DFT results

We ran r2SCAN on Ba2AgZn2Al (Ibam) and found that its maximum ρλ over the transport axes is 66.6 ×10⁻¹⁶ Ω m². When Sc2MgRh2 (P4/mbm) is calculated with r2SCAN, the maximum ρλ over the transport axes is 20.8 ×10⁻¹⁶ Ω m².